When CoFe in P2_1/m is calculated with GGA-PBE, the net magnetic moment μ is 2.2 μB/atom. Experimentally, CoFe (CuZn type, Pm-3m) has a saturation moment per atom of 2.35 μB (0 K, ordered state).
We ran GGA-PBEsol on a (100) film of Co4Pd3 (~10 Å thick ({211} of the parent cubic lattice), outermost Pd replaced by Pt) and found that its net magnetic moment μ is 1.2 μB/atom.
When Co6Pd in C2/m is calculated with LDA (VWN), the net magnetic moment μ is 1.5 μB/atom.
We ran GGA-PBEsol on the (001) surface of FeB-type MnB in Pnma (6.1 Å film) and found that its net magnetic moment μ is 0.8 μB/atom.